an adlayer of O atoms on Mo/Si-terminated t-MoSi<sub>2</sub>(110) (1.25 nm² cell) was studied in harmonic free energies on RPBE//rev-vdW-DF2 (remark: not checked against measurements; rough, and ignores reactions; a lower bound, as no denser layer was counted), where its equilibrium adsorbate coverage at 200 °C, p(O<sub>2</sub>) = 10 Pa equals 16.8 per nm², its equilibrium adsorbate coverage at 300 °C, p(O<sub>2</sub>) = 10 Pa equals 16.8 per nm² and its equilibrium adsorbate coverage at 400 °C, p(O<sub>2</sub>) = 10 Pa equals 16.8 per nm².